formula & symmetry & method & energy relative to the I41/amd order [meV/atom] \\
\hline
LiSbSe$_2$ & Pmmn, #59 & DFT (r2SCAN) & 7.363 \\